Computed values

lithium metaplumbate [C2/c, No. 15] by r2SCAN meta-GGA -> cell volume per atom 11 Å^3/atom
CaLaAl3O7 [P2_1, No. 4] by r2SCAN meta-GGA -> Pugh's ductility index (B/G) 2.13, longitudinal sound velocity 7.02 km/s, S-wave velocity VS 3.77 km/s, vm 4.21 km/s, θD 532 K, theoretical minimum κL 1.5 W/mK
YPt2Ge [Cmcm, No. 63] by r2SCAN meta-GGA -> imaginary part of the interband dielectric function at 0.5 eV 19, imaginary part of the interband dielectric function at 0.75 eV 17, imaginary part of the interband dielectric function at 1 eV 18, imaginary part of the interband dielectric function at 1.25 eV 23, imaginary part of the interband dielectric function at 1.5 eV 21, imaginary part of the interband dielectric function at 2 eV 18
Zr4SnGe [P4/mcc] by r2SCAN meta-GGA -> real part of the dielectric function at 633 nm 3.3, ε″(633 nm) 18
sodium tetrabromoaluminate [Pnma, No. 62] by r²SCAN+rVV10 -> mh* along c 2.6 m0, b-axis hole effective mass 3.1 m0, a-axis hole effective mass 7.2 m0
Nb2Rh2Pd [C2/m, No. 12] by r2SCAN meta-GGA -> imaginary part of the interband dielectric function at 0.5 eV 101, imaginary part of the interband dielectric function at 0.75 eV 81, imaginary part of the interband dielectric function at 1 eV 54, imaginary part of the interband dielectric function at 1.25 eV 45, imaginary part of the interband dielectric function at 1.5 eV 37, imaginary part of the interband dielectric function at 2 eV 32
CsPuSiS4 [P-1, No. 2] by r²SCAN+rVV10 -> net spin moment 0.7 μ_B/atom
V2Pt3 [I4/mmm, No. 139] by r2SCAN meta-GGA -> slope of ln(magnetic moment) vs. ln(volume) 4.92, hydrostatic bulk modulus 225 GPa
K2UGeS4 [P2/m, No. 10] by r²SCAN+rVV10 shifted to the HSE06 gap -> refractive index along c* at a wavelength of 589 nm 2.26, refractive index along the a axis at 589 nm 2.57, refractive index at 589 nm for light polarized along b 2.69
CuAuSeS3 [P2_1/m, No. 11] by r2SCAN meta-GGA -> elastic constant C46 7.4 GPa
Nd2Ti3O8Cl2 [Pbcn] by r2SCAN meta-GGA -> ΔEf -3.4 eV per atom
Na3Tl5 [I4/mmm, No. 139] by r2SCAN meta-GGA -> hyperbolic bandwidth 0.00 eV, avg. Im ε_inter for λ from 800 to 2500 nm 41
K2YPaSe4 [P2/m, No. 10] by r²SCAN+rVV10 -> number of 3p electrons per potassium atom in filled states 6.0, barycentre of the filled part of the K 3p band referenced to the Fermi energy -15.39 eV, number of 4d electrons per yttrium atom in filled states 1.8, number of 6d electrons per protactinium atom in filled states 2.4, number of 5f electrons per protactinium atom in filled states 1.9, barycentre of the filled part of the Pa 5f band referenced to the Fermi energy -0.86 eV
C7H14O2Cl2 [P1, No. 1] by r²SCAN+rVV10 -> pressure derivative of the band gap -105 meV/GPa, calculated band-gap deformation potential dE_g/d ln V 1.19 eV, calculated aV (lowest direct gap) 0.81 eV, hydrostatic bulk modulus 11.4 GPa
PHF4 [P21/c] by r²SCAN+rVV10 -> effective mass of electrons 2.90 m0
Ti4GaGe7 [I-4m2, No. 119] by r2SCAN meta-GGA -> ΔEf -0.4 eV per atom
Li3SmY2Se6 [C2/m, No. 12] by HSE06 hybrid DFT (remark: 4f levels left out) -> calculated direct gap Eg^dir 2.90 eV
Sc5Mg4Ni [P4/mmm, No. 123] by r2SCAN meta-GGA -> rigidity modulus 29.6 GPa, E-modulus 75.6 GPa, Poisson's coefficient ν 0.28, mass density 2.90 g/cm^3, hydrostatic bulk modulus 56.8 GPa, AU 2.5
NbHS2 [R3m, No. 160] by r²SCAN+rVV10 -> energy offset between the first and second valence bands 1.05 eV
Ba2Zn2Ga [C2/m] by r2SCAN meta-GGA -> minimum Zn–Zn interatomic distance 2.51 Å, dNN(Zn–Ga) 2.56 Å, dNN(Ba–Zn) 3.27 Å
MnGeO4 [Cmmm, No. 65] by r²SCAN+U -> Weiss temperature θW -24 K
BiCu3Mn4O12 [Im-3] by r²SCAN+U -> dNN(Mn–O) 1.93 Å, dNN(Cu–O) 1.95 Å, dNN(Bi–O) 2.57 Å
ordered NbW1.5Mo1.5 [Immm, No. 71] by r2SCAN meta-GGA -> DOS(EF) (with SOC) 0.42 per eV per atom
Ca2Co2Rh3B4 [Fmmm] by r2SCAN meta-GGA -> cell volume per atom 13 Å^3/atom